First-principles data

* bare Ru(0001), reaction Hf(MeCp)2Me(OMe) → C14H19HfO* + H* (by C-H scission; Hf(MeCp)2Me(OMe) = methoxo(methyl)bis(methylcyclopentadienyl)hafnium) at a full inhibitor layer of acetic acid (bound by AcOH → C2H3O2* + ½ H2; 7.6 per nm²), less one molecule per cell,, 1.57 nm² cell, gas at 10 Pa: transition-state theory on r2SCAN+rVV10 (remark: not checked against measurements; with estimated vibrations) Arrhenius activation energy of the reaction from the adsorbed state (250 °C) 1.68 eV, log10 of the prefactor of the reaction from the adsorbed state in s⁻¹ (250 °C) 10.5, log10 of the rate constant of the reaction from the adsorbed state in s⁻¹ (250 °C) -5.7, log10 of the reaction probability per collision (250 °C) -19.5
* OH-terminated amorphous SiO2 (4.1 OH nm⁻²), reaction Mo(CO)6 → Mo(CO)5* + CO at a full inhibitor layer of (dimethylamino)trimethylsilane (bound by SiMe3(NMe2) + H* → SiC3H9* + C2H7N; 2.8 per nm²), supercell area 1.45 nm², p_gas = 10 Pa: transition-state theory on HSE06-D3(BJ)//r2SCAN+rVV10 (remark: not checked against measurements; one patch of a glass that a learned potential made; the slab has a lower form; with estimated vibrations) Arrhenius activation energy of the reaction from the adsorbed state (250 °C) 2.20 eV, log10 of the rate constant of the reaction from the adsorbed state in s⁻¹ (250 °C) -9.0, log10 of the reverse rate constant in s⁻¹ (250 °C) 6.6, log10 of the reaction probability per collision (250 °C) -20.6
* bare (110) face of tungsten, reaction Si2Cl6 → Si2Cl5* + Cl* at a full inhibitor layer of butanethiol (bound by BuSH → C4H9* + S* + ½ H2; 2.7 per nm²), supercell area 1.48 nm², p_gas = 10 Pa: transition-state theory on rev-vdW-DF2//r2SCAN+rVV10 (remark: not checked against measurements; an unconfirmed saddle; with estimated vibrations) Arrhenius activation energy of the reaction from the adsorbed state (400 °C) 0.93 eV, log10 of the rate constant of the reaction from the adsorbed state in s⁻¹ (400 °C) 5.4, log10 of the reverse rate constant in s⁻¹ (400 °C) 8.5, log10 of the forward rate per site in s⁻¹, ignoring the reverse reaction (400 °C) -3.9
* a-Si3N4 with an areal density of 4.3 per nm² for NH2 and 4.3 per nm² for NH, reaction N-H* + HfCp(NMe2)3 → N-Hf(C5H5)(NMe2)2* + HNMe2 (HfCp(NMe2)3 = (cyclopentadienyl)tris(dimethylamido)hafnium) at a full inhibitor layer of CF3COOH (bound by CF3COOH + NH2* → C2O2F3* + NH3; 3.4 per nm²), supercell area 1.16 nm², p_gas = 10 Pa: transition-state theory on rev-vdW-DF2//r2SCAN+rVV10 (remark: not checked against measurements; from a constrained structure, not a true saddle; its edge-sharing tetrahedra may be unusually reactive; one patch of a glass that a learned potential made; the slab has a lower form; with estimated vibrations) Arrhenius activation energy of the reaction from the adsorbed state (250 °C) 2.69 eV, log10 of the rate constant of the reaction from the adsorbed state in s⁻¹ (250 °C) -14.9, log10 of the reaction probability per collision (250 °C) -29.5
* bare (110) face of molybdenum, reaction Mo(NMe2)4 → C8H23MoN4* + H* (by C-H scission; Mo(NMe2)4 = tetrakis(dimethylamido)molybdenum) at a full inhibitor layer of acetylacetone (enol) (bound by Hacac → C5H7O2* + ½ H2; 3.3 per nm²), supercell area 1.54 nm², p_gas = 10 Pa: transition-state theory on optB88-vdW//r2SCAN+rVV10 (remark: not checked against measurements; an unconfirmed saddle; with estimated vibrations) Arrhenius activation energy of the reaction from the adsorbed state (250 °C) 2.10 eV, log10 of the rate constant of the reaction from the adsorbed state in s⁻¹ (250 °C) -10.8, log10 of the reaction probability per collision (250 °C) -21.9
* OH-terminated amorphous HfO2 (6.7 OH nm⁻²), reaction [C6H6N]* + HfCp2Cl2 → Cl* + [C6H6N]Hf(C5H5)2Cl (HfCp2Cl2 = dichlorobis(cyclopentadienyl)hafnium) at a full inhibitor layer of aniline (bound by aniline + OH* → C6H6N* + H2O; 4.2 per nm²), less one molecule per cell,, supercell area 1.19 nm², p_gas = 10 Pa: transition-state theory on ωB97M-V//r2SCAN+rVV10 (remark: not checked against measurements; from a constrained structure, not a true saddle; one patch of a glass that a learned potential made; with estimated vibrations) Arrhenius activation energy of the reaction from the adsorbed state (250 °C) 1.96 eV, log10 of the rate constant of the reaction from the adsorbed state in s⁻¹ (250 °C) -5.5, log10 of the reverse rate constant in s⁻¹ (250 °C) -5.8, log10 of the reaction probability per collision (250 °C) -13.6
* amorphous Al2O3 with 7.2 OH per nm², reaction [C2H5S]* + Mo(CO)6 → [C2H5S]Mo(CO)5* + CO at a full inhibitor layer of ethanethiol (bound by EtSH + OH* → C2H5S* + H2O; 4.5 per nm²), 1.11 nm² cell, gas at 10 Pa: transition-state theory on HSE06-D3(BJ)//r2SCAN+rVV10 (remark: not checked against measurements; one patch of a glass that a learned potential made; the slab has a lower form; with estimated vibrations) Arrhenius activation energy of the reaction from the adsorbed state (250 °C) 1.22 eV, log10 of the rate constant of the reaction from the adsorbed state in s⁻¹ (250 °C) 1.1, log10 of the reverse rate constant in s⁻¹ (250 °C) 7.6, log10 of the reaction probability per collision (250 °C) -11.2
* bare TiN(100) surface, reaction Ru(EtCp)2 → C14H17Ru* + H* (by C-H scission, on the surface's metal atoms; Ru(EtCp)2 = bis(ethylcyclopentadienyl)ruthenium) at a full inhibitor layer of benzotriazole (bound by benzotriazole → C6H4N3* + ½ H2; 5.0 per nm²), less one molecule per cell,, supercell area 1.78 nm², p_gas = 10 Pa: transition-state theory on r2SCAN+rVV10 (remark: not checked against measurements; from a constrained structure, not a true saddle; with estimated vibrations) Arrhenius activation energy of the reaction from the adsorbed state (250 °C) 3.50 eV, log10 of the prefactor of the reaction from the adsorbed state in s⁻¹ (250 °C) 13.5, log10 of the rate constant of the reaction from the adsorbed state in s⁻¹ (250 °C) -20.2, log10 of the reaction probability per collision (250 °C) -33.0
* bare (111) face of copper, reaction HfCl4 → HfCl3* + Cl* at a full inhibitor layer of ethanol (bound by EtOH → C2H5O* + ½ H2; 4.7 per nm²), supercell area 1.48 nm², p_gas = 10 Pa: transition-state theory on rev-vdW-DF2//r2SCAN+rVV10 (remark: not checked against measurements; from a constrained structure, not a true saddle; includes a rearrangement of the surface; the inhibitors move aside, over an unknown barrier; the top may be a constrained point on the way into the layer; with estimated vibrations) Arrhenius activation energy of the reaction from the adsorbed state (250 °C) 0.54 eV, log10 of the rate constant of the reaction from the adsorbed state in s⁻¹ (250 °C) 8.8, log10 of the reverse rate constant in s⁻¹ (250 °C) -11.1, log10 of the reaction probability per collision (250 °C) -5.7
* a-Si2N2O (NH2: 1.7 nm⁻², OH: 3.4 nm⁻², NH: 3.4 nm⁻²), reaction N-H* + PCl3 → N-PCl2* + HCl, supercell area 1.18 nm², p_gas = 10 Pa: transition-state theory on HSE06-D3(BJ)//r2SCAN+rVV10 (remark: r2SCAN+rVV10 missed its lab check on sticking probabilities; its edge-sharing tetrahedra may be unusually reactive; one patch of a glass that a learned potential made; the saddle covers only part of the step; the slab has a lower form) Arrhenius activation energy of the reaction from the adsorbed state (250 °C) 1.03 eV, log10 of the rate constant of the reaction from the adsorbed state in s⁻¹ (250 °C) 1.2, log10 of the reaction probability per collision (250 °C) -9.8
* hydroxylated m-ZrO2(-111) with 4.5 bridging OH/nm², reaction O-H* + MoCl5 → O-MoCl4* + HCl at a full inhibitor layer of acetylacetone (enol) (bound by Hacac + OH* → C5H7O2* + H2O; 3.0 per nm²), less one molecule per cell,, supercell area 1.33 nm², p_gas = 10 Pa: transition-state theory on rev-vdW-DF2//r2SCAN+rVV10 (remark: not checked against measurements; from a constrained structure, not a true saddle; the reference layer relaxed to a lower form; the top may be a constrained point on the way into the layer; with estimated vibrations) Arrhenius activation energy of the reaction from the adsorbed state (400 °C) 0.59 eV, log10 of the rate constant of the reaction from the adsorbed state in s⁻¹ (400 °C) 6.8, log10 of the reverse rate constant in s⁻¹ (400 °C) 4.7, log10 of the reaction probability per collision (400 °C) -5.8
* bare C54-phase TiSi2(001), reaction HfCl4 → HfCl4* (between the inhibitors) at a full inhibitor layer of (dimethylamino)trimethylsilane (bound by SiMe3(NMe2) → SiC3H9* + C2H6N*; 1.3 per nm²), supercell area 1.57 nm², p_gas = 10 Pa: transition-state theory on rev-vdW-DF2//r2SCAN+rVV10 (remark: not checked against measurements; from a constrained structure, not a true saddle; the inhibitors move aside, over an unknown barrier; the slab has a lower form; the top may be a constrained point on the way into the layer; with estimated vibrations) Arrhenius activation energy of the reaction from the adsorbed state (250 °C) 0.05 eV, log10 of the rate constant of the reaction from the adsorbed state in s⁻¹ (250 °C) 13.0, log10 of the reverse rate constant in s⁻¹ (250 °C) -1.5, log10 of the reaction probability per collision (250 °C) -0.5